DFT results

GGA-PBEsol predicts that Li2PtCd [F-43m] (lattice fixed to that of Li2PtGa) has a density of states within about 0.2 eV of the Fermi level of 0.280 states/eV per atom and a mean Fermi velocity of 8.665 10⁵ m/s.